Computed values

polar orthorhombic (Pca21) ZrO2 with Y on 6.25% of the cation sites and V on 6.25% of the cation sites, stress-free, one quasi-random Zr28Y2V2O64 cell, single domain, axis 1 the long one and 3 along the polarization as counted from fluorite; r²SCAN+rVV10 (remark: functionals disagree widely); clamped-ion piezoelectric constant e33 0.58 C/m²; internal-strain part of the piezoelectric constant e33 -3.56 C/m²
otherwise H-covered Si(110), band of the Si-Cl stretch of Cl bonded to Si (mixed with the motion of the slab's own bonds; one mode per cell) at the reacting site after the step GaCl3(g) → GaCl2* + Cl* (at two bonded surface atoms (bare Si and bare Si)), 1.3 nm² cell; PBEsol (remark: the product may have lower forms); mean length of the stretching bonds 2.094 Å
rutile TiO2 (P42/mnm), Pt on Ti's site, charge +1, spin 1/2, about C1 symmetry, nucleus: O with 3 Ti at 1.92 to 2.05 Å, 2.77 Å from the atom with the most spin; DD-PBE0 on HSE06 geometries; isotropic ¹⁷O hyperfine coupling a -1.40 MHz; axial ¹⁷O hyperfine coupling b (A∥ = a + 2b) -2.65 MHz; net spin on the atom (in its Voronoi cell) 0.015 electrons
amorphous Ga-Zn oxide (Ga:Zn = 1:5), O atom (bonded to 1 Ga and 3 Zn; 3.23 Å from the defect) at an O vacancy holding two H (charge +2; as one H on metal and a hydroxyl; the missing O was bonded to 4 Zn; nearest metals Zn at 1.9 Å, Zn at 2.0 Å, Zn at 2.4 Å, Zn at 2.7 Å and Zn at 3.5 Å); r2SCAN (remark: such values missed their lab check; a learned potential made the glass); quadrupole coupling C_Q of ¹⁷O 1.58 MHz; field-gradient asymmetry η 0.70
O_C–H complex near the SiO2/4H-SiC(11-20) interface, 2.5 Å into the 4H-SiC from interface 1; HSE06 (remark: one site in one model; shallow levels aren't counted); stable charge with the Fermi level at the VBM of 4H-SiC 1 e; stable charge with the Fermi level at the CBM of 4H-SiC -1 e
unsupported (110) slab of rutile TiO2 (space group P42/mnm) containing 6 cation layers, 2×1 cell, bare, doped with 2 Dy for Ti and 1 O vacancy per 38 Å² cell, dopants in the middle layers; PBEsol on r²SCAN+rVV10 geometries (remark: not checked against measurements); solution energy (taking up bixbyite Dy2O3 and giving off rutile TiO2) 0.655 eV per Dy; magnitude of the change on doping in the vacuum-level step 0.70 eV
the aqueous oxidation of the Ge-Si bond of GeH(SiH3)(OH)-SiH3 (a cluster model of SiGe) by H2SO5, 3 further explicit waters, etchant at 1 mol/L, its parts already together, one-step oxidation; ωB97M-V/SMD//B3LYP-D4 (remark: this method missed its lab check; ωB97M-V's barriers for Ge and SiGe are far above those from measured etch rates); Gibbs energy barrier at 25 °C (largest rise from the reactants or any minimum reached first) 80.7 kJ/mol; log10 of the Eyring rate per bond in s⁻¹ (25 °C, 1 mol/L of preassociated etchant) -1.3
zincblende gallium(III) arsenide, O dopant on an As site, charge +1, C3v symmetry, local vibrational mode: the 2nd highest of 2; HSE06 at r²SCAN's lattice (remark: may lie within the host's longitudinal optical band); harmonic wavenumber (64-site cell, one k-point) 296 cm-1
amorphous In-Ga-Zn oxide (In:Ga:Zn = 4:2:3), Ga atom (neighbours O at 1.84 and 1.88 Å; H at 1.56 and 1.67 Å; nearest metal Zn at 2.93 Å; 1.55 Å from the defect) at an O vacancy holding two H (charge 0; as two H on metals; the missing O was bonded to 1 In, 1 Ga and 2 Zn; nearest metals Ga at 1.6 Å, Zn at 1.9 Å, In at 2.5 Å, Zn at 2.7 Å and Zn at 3.4 Å); LAK ΔSCF on r²SCAN geometries (remark: not checked against measurements; a learned potential made the glass); core-level Ga 2p binding-energy shift (relative to its element's mean in the defect-free film) -0.08 eV
inward hopping of N at the W (110) facet, the most weakly bound atom of an adsorbed layer of 10.5 N atoms/nm² (6 per cell), with the others left on the surface, from its most stable site up to 2.15 Å deep to that 2.15 to 4.3 Å deep; RPBE on rescaled rev-vdW-DF2 geometries (remark: not checked against measurements); overall barrier (without zero-point energy) 2.00 eV
zincblende GaN with 16.7% Sb cation substitution, stress-free, one quasi-random Ga40Sb8N48 cell; r²SCAN+rVV10 (remark: not checked against measurements); lattice constant a 4.599 Å
amorphous Ga-Zn oxide (Ga:Zn = 1:1), Zn atom (bonded to 4 O at 1.91 to 1.99 Å), defect-free, quenched sample 7; r2SCAN (remark: such values missed their lab check; a learned potential made the glass); quadrupole coupling C_Q of ⁶⁷Zn 19.0 MHz; field-gradient asymmetry η 0.40
ruthenium metal (P6_3/mmc), interstitial N paired with Cl sitting off-centre in the Ru vacancy, 96-site supercell; r2SCAN; Cl-N distance (in the most stable configuration found) 2.50 Å
polar tetragonal (P4mm) PbZr0.5Ti0.5O3(001) slab between the (001) faces of two short-circuited nickel electrodes, 17 cation planes thick, ending in PbO, ordered alloy, fcc Ni strained to fit the film, single domain, at the interface that the polarization points toward; r²SCAN+rVV10 (remark: not checked against measurements; an interface reacted); distance from the film's outermost cations to the electrode's first plane 2.21 Å; buckling of the electrode's first plane 0.48 Å; Bader charge of the nearer half of the electrode -0.54 e/nm²; mean magnetic moment in the electrode's first plane 0.64 μB; mean Bader charge of the film's outermost O -1.20 e; greatest height of the film's O beyond its outermost cations -0.21 Å
interstitial H near the Si(001)/Si2N2O interface, 1.3 Å into the Si from interface 2, bonded to 2 Si at charge +1, bonded to 1 Si at charge -1; r2SCAN (remark: one site in one model; the same calculation in HSE06 missed its lab check); effective correlation energy U (charge 0) 0.11 eV
amorphous In-Ga oxide (In:Ga = 2:1), O atom (neighbours In at 2.04 Å (which has 6 O), In at 2.09 Å (6 O), In at 2.18 Å (5 O)), defect-free, quenched sample 6, rearranged to a lower form, 1 eV broadening, energy scale calibrated to ZnO's measured peak; r²SCAN with half a core hole (remark: such values missed their lab check; a learned potential made the glass); onset of the O K-edge absorption (where the cross-section reaches 0.25 Mb) 531.23 eV; centroid of the O K-edge absorption (over 528 to 548 eV) 538.45 eV; peak energy of the O K-edge absorption (1st of 2 peaks) 533.4 eV; peak energy of the O K-edge absorption (2nd of 2 peaks) 540.4 eV